DFT (r2SCAN) predicts that an O atom (bonded to 2 In, 1 Ga and 1 Zn; 3.28 Å from the defect) at an O vacancy holding one H (charge -1; as H on metal; the missing O was bonded to 1 In and 3 Zn; nearest metals Zn at 1.7 Å, In at 2.0 Å, Zn at 2.3 Å, Zn at 3.1 Å and Zn at 3.2 Å) in a-InGaZnO4 at a low density of 4.75 g/cm³ (remark: such values missed their lab check; a learned potential made the glass; it may ionize in a larger cell; metals trap two of the electrons, and in HSE06 such forms are almost never as stable as charge +1) has a ¹⁷O C_Q of -2.81 MHz and a η (EFG) of 0.69. LAK on r2SCAN geometries gives an O atom (bonded to 4 In; 2.91 Å from the defect) at an O vacancy holding one H (charge -1; as H on metal; the missing O was bonded to 3 In and 1 Zn; nearest metals Zn at 1.8 Å, In at 2.2 Å, In at 2.7 Å, In at 2.8 Å and In at 3.4 Å) in In-Ga-Zn oxide (amorphous, 2:1:1 metal atomic ratio) (remark: such values missed their lab check; a learned potential made the glass; it may ionize in a larger cell; metals trap two of the electrons, and in HSE06 such forms are almost never as stable as charge +1) a ¹⁷O C_Q of 2.28 MHz. HSE06 on r2SCAN geometries gives an O atom (bonded to 4 Zn; 3.74 Å from the defect) at an O vacancy holding two H (charge +2; as one H on metal and a hydroxyl; the missing O was bonded to 1 Ga and 3 Zn; nearest metals Ga at 1.7 Å, Zn at 2.0 Å, Zn at 2.1 Å, Zn at 2.4 Å and Ga at 3.3 Å) in In-Ga-Zn oxide (amorphous, 1:3:6 metal atomic ratio) (remark: such values missed their lab check; a learned potential made the glass; includes a lasting rearrangement of the glass; the sign means little, as η is near 1) a ¹⁷O C_Q of -2.65 MHz. DFT (r2SCAN) gives an O atom (neighbours Ga at 1.86 Å (which has 4 O), In at 2.12 Å (5 O), In at 2.28 Å (6 O), In at 2.47 Å (5 O); 2.33 Å from the defect) at interstitial H (charge -1; as H on metal; nearest metals In at 1.9 Å, Zn at 1.9 Å, Zn at 2.4 Å, In at 2.5 Å and Ga at 3.2 Å) in amorphous In-Ga-Zn oxide (In:Ga:Zn = 5:1:6) (remark: such values missed their lab check; a learned potential made the glass; usually not the lowest form at this charge) a ¹⁷O C_Q of 4.62 MHz and a η (EFG) of 0.32. LAK on r2SCAN geometries gives an O atom (bonded to 2 In and 2 Ga at 1.89 to 2.47 Å) in In-Ga-Zn oxide (amorphous, 2:2:1 metal atomic ratio) (quenched sample no. 4, free of defects) (remark: such values missed their lab check; a learned potential made the glass) a ¹⁷O C_Q of 2.87 MHz. LAK on r2SCAN geometries gives an O atom (bonded to 4 In; 3.00 Å from the defect) at an O vacancy (charge 0; the missing O was bonded to 3 In; nearest metals In at 1.5 Å, In at 1.8 Å, In at 3.0 Å, In at 3.6 Å and In at 3.7 Å) in In2O3 in the amorphous phase (remark: such values missed their lab check; a learned potential made the glass) a ¹⁷O C_Q of -2.52 MHz. r2SCAN with semicore states gives an O atom (bonded to 2 In and 1 Ga at 1.85 to 2.25 Å) in amorphous In-Ga-Zn oxide (In:Ga:Zn = 4:1:1) (defect-free, quenched sample 3) (remark: such values missed their lab check; a learned potential made the glass) a ¹⁷O C_Q of 5.63 MHz. DFT (r2SCAN) gives an O atom (bonded to 1 In, 1 Ga and 1 Zn; 1.65 Å from the defect) at interstitial H (charge +1; as a hydroxyl; nearest metals Ga at 2.4 Å, In at 2.7 Å, In at 2.7 Å, Ga at 3.0 Å and Zn at 3.3 Å) in amorphous In-Ga-Zn oxide (In:Ga:Zn = 1:3:2) (remark: such values missed their lab check; a learned potential made the glass) a ¹⁷O C_Q of -3.09 MHz and a η (EFG) of 0.73.